{"formula": "α-BiFeO3", "xc": "r2SCAN+U+rVV10", "largest longitudinal piezoelectric strain coefficient [pC/N]": 65.1, "largest longitudinal piezoelectric stress coefficient [C/m²]": 4.77, "largest transverse coefficient e31,f of a clamped film [C/m²]": 5.12, "hydrostatic piezoelectric coefficient [pC/N]": 23.5, "least principal strain coefficient in a field along the polar axis [pC/N]": 4.3, "largest piezoelectric shear coefficient [pC/N]": 124.4}
{"formula": "LiNbO3-type FeScO3", "xc": "r2SCAN+U", "largest longitudinal piezoelectric strain coefficient [pC/N]": 5.2, "largest longitudinal piezoelectric stress coefficient [C/m²]": 1.35, "largest transverse coefficient e31,f of a clamped film [C/m²]": 0.24, "hydrostatic piezoelectric coefficient [pC/N]": 4.9, "least principal strain coefficient in a field along the polar axis [pC/N]": -0.2, "largest piezoelectric shear coefficient [pC/N]": 5.8}
{"formula": "MnSiN2", "sg": "No. 33", "xc": "r2SCAN", "largest longitudinal piezoelectric strain coefficient [pC/N]": 3.2, "largest longitudinal piezoelectric stress coefficient [C/m²]": 0.69, "largest transverse coefficient e31,f of a clamped film [C/m²]": 0.80, "hydrostatic piezoelectric coefficient [pC/N]": 0.7, "least principal strain coefficient in a field along the polar axis [pC/N]": -2.5, "largest piezoelectric shear coefficient [pC/N]": 4.9}
{"formula": "TbFeO3", "sg": "R3c", "xc": "r2SCAN+U", "largest longitudinal piezoelectric strain coefficient [pC/N]": 23.9, "largest longitudinal piezoelectric stress coefficient [C/m²]": 3.29, "largest transverse coefficient e31,f of a clamped film [C/m²]": 1.08, "hydrostatic piezoelectric coefficient [pC/N]": 18.1, "least principal strain coefficient in a field along the polar axis [pC/N]": -2.9, "largest piezoelectric shear coefficient [pC/N]": 19.0}